Calculated properties

Compound	Space group	Case	Theory	Result
Cu2CdGeSeTe3	Cm	(010) surface, 12.8 Å film	N12	electron affinity χ 4.30 eV
Ir2AuZn3	P4/mmm	(110) surface, 4.4 Å film	HISS	E_vac − EF 4.69 eV